NiAuIn [P3m1] was studied in SevenNet-l3i5 (machine-learned potential), where its formation energy equals -0.07 eV per atom. Within DFT (PBEsol), VNiSi [F-43m] is found to have a net magnetic moment of 0.29 μB per atom. Within PBE+D3, CuAlTe2 (copper aluminum ditelluride) [I-42d] is found to have a calculated smallest direct gap of 1.202 eV. As measured, it has a band gap of 2.06 eV (approximate). Cs2MnTe2 [Ibam] was studied in DFT-LDA, where its largest spin moment on one atom equals 4.682 μB. TiNbMo2 [Fm-3m] was studied in DFT (PBEsol), where its density equals 8.758 g/cm³, its mean distance to the nearest neighbour equals 2.736 Å, its lattice constant a equals 6.319 Å and its mean distance from the Mo site to its 8 nearest neighbours equals 2.736 Å. Within DFT (PBE), CrNbVN3 [P-62c] is found to have a volume of 10.1 Å³ per atom. Within DFT (PBE), LaNi4Cu [P-6m2] is found to have a volume of 14.8 Å³ per atom. Within SevenNet-l3i5+D3(BJ) (machine-learned potential), NaCdBO3 [C2/c] is found to have a lowest optical phonon at the zone centre (negative if imaginary) of -119.0 cm⁻¹.